First-principles data

Within RPBE molecular dynamics, one impact of a neutral 25 eV Ar atom on partially Cl-substituted H–Si(111), one H per top Si atom before 5.2 H→Cl exchanges per nm² (incident along the normal, on a line that passes 1.16 Å from Cl 2.0 Å above the top and 1.16 Å from Si 0.1 Å below the top, slab at 0 K) (remark: not checked against measurements; one trajectory, not a mean) is found to have a count of broken slab bonds among the remaining atoms after relaxation of 1 and a number of bonds newly made in the slab between the atoms left, after relaxation of 1.